Simulation summary

When an O atom (of a hydroxyl; neighbours Ga at 1.96 Å (which has 5 O), In at 2.17 Å (4 O); H at 0.978 Å; 0.98 Å from the defect) at interstitial H (charge -1; as a hydroxyl; nearest metals Ga at 2.4 Å, In at 2.8 Å, Ga at 2.9 Å, Ga at 3.1 Å and Ga at 3.4 Å) in amorphous In-Ga oxide (In:Ga = 1:2) is calculated with LAK on r2SCAN geometries (remark: such values missed their lab check; a learned potential made the glass; metals trap two of the electrons, and in HSE06 such forms are almost never as stable as charge +1; the sign means little, as η is near 1), the nuclear quadrupole coupling constant C_Q of ¹⁷O is -6.16 MHz and the electric field gradient asymmetry parameter is 0.94.

We ran HSE06 on r2SCAN geometries on an O atom (bonded to 2 In, 1 Ga and 1 Zn; 2.80 Å from the defect) at an O vacancy holding one H (charge -1; as H on metal; the missing O was bonded to 3 In; nearest metals In at 1.7 Å, In at 1.8 Å, In at 2.2 Å, Zn at 3.1 Å and In at 3.2 Å) in InGaZnO4 with an amorphous structure (remark: such values missed their lab check; a learned potential made the glass; it may ionize in a larger cell; metals trap two of the electrons, and in HSE06 such forms are almost never as stable as charge +1) and found that its nuclear quadrupole coupling constant C_Q of ¹⁷O is -2.06 MHz.

We ran r²SCAN on an O atom (bonded to 4 Zn; 3.71 Å from the defect) at an O vacancy holding one H (charge +1; as H on metal; the missing O was bonded to 1 Ga and 2 Zn; nearest metals Ga at 1.8 Å, Zn at 2.1 Å, Zn at 2.8 Å, Zn at 3.2 Å and Zn at 3.3 Å) in amorphous 1:1:4 indium-gallium-zinc oxide (remark: such values missed their lab check; a learned potential made the glass) and found that its nuclear quadrupole coupling constant C_Q of ¹⁷O is -2.20 MHz and its electric field gradient asymmetry parameter is 0.16.

When an O atom (bonded to 2 In and 2 Zn; 3.83 Å from the defect) at an O vacancy with one H 2.4 Å away (charge -1; as H on metal; the missing O was bonded to 2 In and 2 Zn; the metals nearest to the vacant site are In at 1.8 Å, Zn at 2.2 Å, In at 2.4 Å, Zn at 2.4 Å and Zn at 3.5 Å) in a-In-Zn-O (cation ratio In:Zn = 1:2) is calculated with HSE06 on r2SCAN geometries (remark: such values missed their lab check; a learned potential made the glass; it may ionize in a larger cell; metals trap two of the electrons, and in HSE06 such forms are almost never as stable as charge +1), the nuclear quadrupole coupling constant C_Q of ¹⁷O is 1.53 MHz.

When an O atom (bonded to 1 Ga and 2 Zn at 1.81 to 1.96 Å) in amorphous Ga-Zn oxide (Ga:Zn = 1:1) (defect-free, quenched sample 3) is calculated with HSE06 on r2SCAN geometries (remark: such values missed their lab check; a learned potential made the glass), the nuclear quadrupole coupling constant C_Q of ¹⁷O is 5.12 MHz.

We ran HSE06 on r2SCAN geometries on an O atom (bonded to 1 In, 1 Ga and 2 Zn at 1.83 to 2.37 Å) in amorphous 4:1:1 indium-gallium-zinc oxide (non-defective cell, melt-quench realization 5) (remark: such values missed their lab check; a learned potential made the glass) and found that its nuclear quadrupole coupling constant C_Q of ¹⁷O is 3.61 MHz.

When an O atom (bonded to 2 Ga and 1 Zn at 1.85 to 1.97 Å) in a-Ga-Zn-O (cation ratio Ga:Zn = 1:2) (non-defective cell, melt-quench realization 6) is calculated with r²SCAN (remark: such values missed their lab check; a learned potential made the glass), the nuclear quadrupole coupling constant C_Q of ¹⁷O is 4.79 MHz and the electric field gradient asymmetry parameter is 0.70.

We ran r²SCAN on an O atom (bonded to 2 In and 1 Ga; 3.35 Å from the defect) at an O vacancy holding one H (charge -1; as H on metal; the missing O was bonded to 3 Ga; nearest metals Ga at 1.6 Å, Ga at 1.7 Å, Ga at 2.1 Å, Ga at 3.4 Å and Ga at 3.5 Å) in amorphous 1:4:1 indium-gallium-zinc oxide (remark: such values missed their lab check; a learned potential made the glass; metals trap two of the electrons, and in HSE06 such forms are almost never as stable as charge +1) and found that its nuclear quadrupole coupling constant C_Q of ¹⁷O is 4.73 MHz and its electric field gradient asymmetry parameter is 0.15.

We ran LAK on r2SCAN geometries on an O atom (bonded to 3 In; 2.89 Å from the defect) at an O vacancy (charge +2; the missing O was bonded to 2 In and 1 Ga; nearest metals Ga at 2.1 Å, In at 2.3 Å, In at 2.4 Å, In at 3.4 Å and In at 3.6 Å) in a-In-Ga-O (cation ratio In:Ga = 2:1) (remark: such values missed their lab check; a learned potential made the glass) and found that its nuclear quadrupole coupling constant C_Q of ¹⁷O is 5.33 MHz.

We ran r²SCAN on an O atom (bonded to 2 Ga and 1 Zn; 2.76 Å from the defect) at an O vacancy holding one H (charge +1; as H on metal; the missing O was bonded to 2 Ga and 1 Zn; nearest metals Ga at 1.7 Å, Zn at 2.0 Å, Ga at 2.5 Å, Ga at 2.8 Å and Ga at 3.2 Å) in a-Ga-Zn-O (cation ratio Ga:Zn = 5:1) (remark: such values missed their lab check; a learned potential made the glass) and found that its nuclear quadrupole coupling constant C_Q of ¹⁷O is 6.79 MHz and its electric field gradient asymmetry parameter is 0.37.

We ran LAK on r2SCAN geometries on an O atom (bonded to 3 Ga; 2.73 Å from the defect) at an O vacancy holding two H (charge +2; as one H on metal and a hydroxyl; the missing O was bonded to 2 Ga and 1 Zn; nearest metals Ga at 1.6 Å, Zn at 2.7 Å, Ga at 2.8 Å, Ga at 2.8 Å and Ga at 3.1 Å) in amorphous In-Ga-Zn oxide (In:Ga:Zn = 1:2:1) (remark: such values missed their lab check; a learned potential made the glass) and found that its nuclear quadrupole coupling constant C_Q of ¹⁷O is 5.47 MHz.

When an O atom (bonded to 3 Ga; 3.18 Å from the defect) at an O vacancy with one H 2.9 Å away (charge -1; as H on metal; the missing O was bonded to 3 Ga; the metals nearest to the vacant site are Ga at 1.3 Å, Ga at 1.6 Å, Ga at 2.6 Å, Ga at 3.5 Å and Ga at 3.5 Å) in Ga2O3 with an amorphous structure is calculated with LAK on r2SCAN geometries (remark: such values missed their lab check; a learned potential made the glass; metals trap two of the electrons; the sign means little, as η is near 1), the nuclear quadrupole coupling constant C_Q of ¹⁷O is -4.79 MHz.

When an O atom (bonded to 2 In and 1 Ga; 3.60 Å from the defect) at an O vacancy with one H 3.7 Å away (charge -1; as H on metal; the missing O was bonded to 1 In, 1 Ga and 2 Zn; the metals nearest to the vacant site are Zn at 1.6 Å, In at 2.0 Å, In at 2.2 Å, Zn at 2.3 Å and Ga at 3.0 Å) in amorphous 4:2:3 indium-gallium-zinc oxide is calculated with LAK on r2SCAN geometries (remark: such values missed their lab check; a learned potential made the glass; it may ionize in a larger cell; metals trap two of the electrons, and in HSE06 such forms are almost never as stable as charge +1; the sign means little, as η is near 1), the nuclear quadrupole coupling constant C_Q of ¹⁷O is -4.90 MHz.

We ran HSE06 on r2SCAN geometries on an O atom (bonded to 2 In and 2 Ga; 2.81 Å from the defect) at an O vacancy holding one H (charge -1; as H on metal; the missing O was bonded to 2 In and 1 Ga; nearest metals Ga at 1.5 Å, In at 1.8 Å, In at 2.3 Å, Ga at 3.0 Å and Ga at 3.3 Å) in a-In-Ga-O (cation ratio In:Ga = 1:1) (remark: such values missed their lab check; a learned potential made the glass; it may ionize in a larger cell; metals trap two of the electrons, and in HSE06 such forms are almost never as stable as charge +1) and found that its nuclear quadrupole coupling constant C_Q of ¹⁷O is 4.41 MHz.

When an O atom (bonded to 2 In and 2 Zn at 2.04 to 2.17 Å) in amorphous In-Zn oxide (In:Zn = 1:3) (defect-free, quenched sample 5) is calculated with r²SCAN (remark: such values missed their lab check; a learned potential made the glass; the sign means little, as η is near 1), the nuclear quadrupole coupling constant C_Q of ¹⁷O is 2.49 MHz and the electric field gradient asymmetry parameter is 0.95.

When an O atom (neighbours Ga at 1.81 Å (which has 4 O), Ga at 1.88 Å (5 O), In at 2.10 Å (6 O); 3.45 Å from the defect) at an O vacancy holding one H (charge +1; as H on metal; the missing O was bonded to 3 In and 1 Ga; nearest metals In at 2.1 Å, In at 2.3 Å, In at 2.3 Å, Ga at 2.4 Å and Ga at 3.7 Å) in amorphous In-Ga-Zn oxide (In:Ga:Zn = 3:2:1) is calculated with r²SCAN (remark: such values missed their lab check; a learned potential made the glass; the sign means little, as η is near 1), the nuclear quadrupole coupling constant C_Q of ¹⁷O is 3.87 MHz and the electric field gradient asymmetry parameter is 0.90.

When an O atom (bonded to 2 In and 2 Zn at 1.97 to 2.23 Å) in a-In-Zn-O (cation ratio In:Zn = 2:1) (non-defective cell, melt-quench realization 5) is calculated with r²SCAN (remark: such values missed their lab check; a learned potential made the glass), the nuclear quadrupole coupling constant C_Q of ¹⁷O is -2.11 MHz and the electric field gradient asymmetry parameter is 0.57.

We ran LAK on r2SCAN geometries on an O atom (bonded to 1 In and 2 Ga; 3.83 Å from the defect) at interstitial H (charge +1; as a hydroxyl; nearest metals Ga at 2.4 Å, Ga at 2.6 Å, Ga at 2.9 Å, Ga at 2.9 Å and In at 3.1 Å) in a-In-Ga-O (cation ratio In:Ga = 1:5) (remark: such values missed their lab check; a learned potential made the glass; includes a lasting rearrangement of the glass) and found that its nuclear quadrupole coupling constant C_Q of ¹⁷O is 3.74 MHz.

When an O atom (bonded to 2 In and 2 Zn; to 2 In and 1 Zn without the defect; 2.53 Å from the defect) at an O vacancy holding one H (charge -1; as H on metal; the missing O was bonded to 2 In and 2 Zn; nearest metals In at 1.7 Å, In at 2.0 Å, Zn at 2.3 Å, Zn at 2.9 Å and Ga at 3.6 Å) in amorphous In-Ga-Zn oxide (In:Ga:Zn = 5:1:3) is calculated with HSE06 on r2SCAN geometries (remark: such values missed their lab check; a learned potential made the glass; it may ionize in a larger cell; metals trap two of the electrons, and in HSE06 such forms are almost never as stable as charge +1), the nuclear quadrupole coupling constant C_Q of ¹⁷O is 2.62 MHz.

When an O atom (bonded to 1 In, 1 Ga and 1 Zn; 3.59 Å from the defect) at interstitial H (charge +1; as a hydroxyl; nearest metals Ga at 2.4 Å, Zn at 2.5 Å, Ga at 2.7 Å, Zn at 2.8 Å and In at 2.9 Å) in amorphous 1:1:2 indium-gallium-zinc oxide is calculated with r²SCAN (remark: such values missed their lab check; a learned potential made the glass), the nuclear quadrupole coupling constant C_Q of ¹⁷O is 4.92 MHz and the electric field gradient asymmetry parameter is 0.46.

When an O atom (bonded to 2 In and 1 Ga; 3.72 Å from the defect) at an O vacancy (charge +2; the missing O was bonded to 4 In; nearest metals In at 2.2 Å, In at 2.4 Å, In at 2.6 Å, Ga at 2.7 Å and In at 2.8 Å) in amorphous In-Ga-Zn oxide (In:Ga:Zn = 2:3:1) is calculated with LAK on r2SCAN geometries (remark: such values missed their lab check; a learned potential made the glass), the nuclear quadrupole coupling constant C_Q of ¹⁷O is 5.32 MHz.

We ran LAK on r2SCAN geometries on an O atom (bonded to 1 In and 2 Ga; 3.63 Å from the defect) at interstitial H (charge -1; as H on metal; nearest metals Ga at 1.8 Å, In at 2.1 Å, Ga at 2.5 Å, Zn at 2.6 Å and Ga at 2.6 Å) in amorphous 1:3:2 indium-gallium-zinc oxide (remark: such values missed their lab check; a learned potential made the glass; usually not the lowest form at this charge) and found that its nuclear quadrupole coupling constant C_Q of ¹⁷O is 4.54 MHz.

We ran r²SCAN on an O atom (bonded to 3 In at 2.11 to 2.19 Å) (the lower in coupling of 2 such) in In2O3 with an amorphous structure (non-defective cell, melt-quench realization 7) (remark: such values missed their lab check; a learned potential made the glass; the sign means little, as η is near 1) and found that its nuclear quadrupole coupling constant C_Q of ¹⁷O is 1.96 MHz and its electric field gradient asymmetry parameter is 0.93.

We ran HSE06 on r2SCAN geometries on an O atom (bonded to 2 In and 2 Zn at 2.06 to 2.22 Å) in amorphous In-Zn oxide (In:Zn = 1:5) (defect-free, quenched sample 5) (remark: such values missed their lab check; a learned potential made the glass) and found that its nuclear quadrupole coupling constant C_Q of ¹⁷O is 3.93 MHz.

We ran HSE06 on r2SCAN geometries on an O atom (bonded to 1 In, 1 Ga and 2 Zn; 3.51 Å from the defect) at an O vacancy (charge 0; the missing O was bonded to 1 Ga and 3 Zn; nearest metals Ga at 1.4 Å, Zn at 1.7 Å, Zn at 1.8 Å, Zn at 2.5 Å and Zn at 3.5 Å) in amorphous In-Ga-Zn oxide (In:Ga:Zn = 1:3:6) (remark: such values missed their lab check; a learned potential made the glass) and found that its nuclear quadrupole coupling constant C_Q of ¹⁷O is 3.68 MHz.

When an O atom (bonded to 2 In and 1 Ga; 3.65 Å from the defect) at an O vacancy holding one H (charge +1; as H on metal; the missing O was bonded to 3 In and 1 Ga; nearest metals Ga at 2.0 Å, In at 2.1 Å, In at 2.2 Å, In at 2.4 Å and In at 3.6 Å) in amorphous In-Ga oxide (In:Ga = 3:1) is calculated with LAK on r2SCAN geometries (remark: such values missed their lab check; a learned potential made the glass), the nuclear quadrupole coupling constant C_Q of ¹⁷O is 3.91 MHz.

We ran HSE06 on r2SCAN geometries on an O atom (bonded to 3 In and 1 Zn at 1.90 to 2.28 Å) in amorphous In-Ga-Zn oxide (In:Ga:Zn = 2:1:3) (defect-free, quenched sample 3) (remark: such values missed their lab check; a learned potential made the glass) and found that its nuclear quadrupole coupling constant C_Q of ¹⁷O is 1.54 MHz.

When an O atom (bonded to 3 Ga; 3.19 Å from the defect) at an O vacancy holding one H (charge +1; as H on metal; the missing O was bonded to 2 Ga and 1 Zn; nearest metals Ga at 1.7 Å, Zn at 1.8 Å, Ga at 3.0 Å, Zn at 3.3 Å and Ga at 3.5 Å) in a-Ga-Zn-O (cation ratio Ga:Zn = 2:1) is calculated with LAK on r2SCAN geometries (remark: such values missed their lab check; a learned potential made the glass), the nuclear quadrupole coupling constant C_Q of ¹⁷O is 4.81 MHz.

When an O atom (neighbours Zn at 1.89 Å (which has 3 O), Zn at 1.99 Å (4 O), Zn at 2.10 Å (6 O), In at 2.19 Å (6 O); 2.65 Å from the defect) at an O vacancy (charge 0; the missing O was bonded to 1 In and 3 Zn; nearest metals In at 1.9 Å, Zn at 2.0 Å, Zn at 2.3 Å, Zn at 2.4 Å and In at 2.9 Å) in a-In-Zn-O (cation ratio In:Zn = 1:1) is calculated with r²SCAN (remark: such values missed their lab check; a learned potential made the glass; it may ionize in a larger cell; the sign means little, as η is near 1), the nuclear quadrupole coupling constant C_Q of ¹⁷O is 2.89 MHz and the electric field gradient asymmetry parameter is 0.86.

When an O atom (bonded to 2 In and 2 Zn; 3.20 Å from the defect) at interstitial H (charge +1; as a hydroxyl; nearest metals Zn at 2.5 Å, Zn at 2.5 Å, In at 2.7 Å, In at 2.7 Å and In at 2.8 Å) in amorphous In-Zn oxide (In:Zn = 5:1) is calculated with r²SCAN (remark: such values missed their lab check; a learned potential made the glass), the nuclear quadrupole coupling constant C_Q of ¹⁷O is 4.18 MHz and the electric field gradient asymmetry parameter is 0.64.

When an O atom (bonded to 2 In and 2 Zn; 3.61 Å from the defect) at an O vacancy (charge 0; the missing O was bonded to 2 In and 2 Zn; nearest metals In at 1.7 Å, Zn at 1.7 Å, In at 2.4 Å, Zn at 2.7 Å and Zn at 3.1 Å) in amorphous 5:1:6 indium-gallium-zinc oxide is calculated with LAK on r2SCAN geometries (remark: such values missed their lab check; a learned potential made the glass), the nuclear quadrupole coupling constant C_Q of ¹⁷O is 1.77 MHz.

We ran LAK on r2SCAN geometries on an O atom (of a hydroxyl; neighbours Zn at 1.88 Å (which has 4 O), Zn at 1.97 Å (5 O); H at 0.972 Å; 0.97 Å from the defect) at interstitial H (charge +1; as a hydroxyl; nearest metals Zn at 2.3 Å, Zn at 2.5 Å, Zn at 2.8 Å, Ga at 3.1 Å and Zn at 3.1 Å) in amorphous In-Ga-Zn oxide (In:Ga:Zn = 3:1:2) (remark: such values missed their lab check; a learned potential made the glass; the sign means little, as η is near 1) and found that its nuclear quadrupole coupling constant C_Q of ¹⁷O is -6.50 MHz and its electric field gradient asymmetry parameter is 0.99.